Calculated properties

According to PBE0-D3(BJ)//ωB97X-D3(BJ), the post-reaction complex for the gas-phase ligand metathesis BBr2CH2CH3 + Zn(C2H5)2 → BBr(CH2CH3)2 + Zn(C2H5)Br (singlet) (remark: not checked against measurements) has a ΔH_298 with respect to the isolated reactants of -162.5 kJ mol⁻¹.
According to DFT (PBEsol), Hf0.5Zr0.5O2:(Ba,W) in the polar Pca2₁ phase, on 6.25% and 6.25% of cation sites respectively (stress-free, one quasi-random Hf14Zr14Ba2W2O64 cell, uniform polarization reversal through the tetragonal structure) (remark: not checked against measurements; the tetragonal structure is distorted) has an energy barrier to polarisation reversal, ΔEb of 14.5 meV per formula unit, an energy difference between the reversed and initial states at fixed dopant positions of -15.2 meV per formula unit and a spontaneous polarisation along c, taken as half the switched charge of 45.9 μC cm⁻².
According to DFT (r2SCAN), cleavage along the (111) plane of PdCu [Pm-3m] (cut between atomic planes 0.86 Å apart, with Cu outermost on one side and Pd on the other) (remark: not checked against measurements) has a work of cleavage into two relaxed (1×1) surfaces of 3.80 J m⁻², an ideal work of separation W_sep to create two unrelaxed surfaces of 3.97 J m⁻², an ideal cleavage strength (rigid separation) of 22.8 GPa, a separation δ at maximum traction of 0.6 Å and a rigid separation energy per cut bond of 0.32 eV.
At the PBE0-D3(BJ)//ωB97X-D3(BJ) level, gaseous Mo(HCOO)I3 (remark: the singlet is spin-contaminated, so the true gap may be twice this) shows a singlet–triplet gap (ES − ET) of 35.1 kJ mol⁻¹.
According to ωB97X-D3(BJ), the reactant complex of the gas-phase oxidative addition PtCl2(CO) + HBr → PtHBrCl2(CO) (singlet) has a ΔS(298 K, 1 bar) relative to separated reactants of -138.3 J/(mol K) and a sum of Hirshfeld charges on the atoms of the first reactant of -0.26 e.
According to DFT (r2SCAN), vacancy-mediated migration of Nb in TiRu [Pm-3m] (on Ti's site, paired with a vacancy of Ti, rich limits set by the pure elements or spontaneous vacancies, ignoring other compounds) (remark: this method missed its lab check; diffusion in real samples may be far faster) has a Ru-rich activation energy for diffusion via equilibrium vacancies of 4.99 eV and a Ti-rich activation energy for diffusion via equilibrium vacancies of 6.69 eV.
At the harmonic transition-state theory on rev-vdW-DF2 level, the bond-breaking step CH3CH(CH3)OH* → CH3CH(CH3)O* + hydrogen adatom on molybdenum (110) with a preadsorbed PF3 density of 3.6 nm⁻² (1.12 nm² cell) (remark: this method missed its lab check on clean surfaces' barriers; any barrier to entering the layer is left out; may be too fast, as any rise to the separated fragments isn't counted) shows a log10 of the unblocked reaction probability per gas-surface encounter at 300 °C (no blocking by the layer) of 0.0.
According to DFT (r2SCAN), wurtzite CdS (P6₃mc) in which 2.78% of the Cd sites hold In, a dopant density of 5.5×10²⁰ cm⁻³ (periodic array of neutral dopants, at the undoped r2SCAN+rVV10 lattice, no spin-orbit coupling) (remark: not checked against measurements) has an EF − E_CBM of 0.909 eV.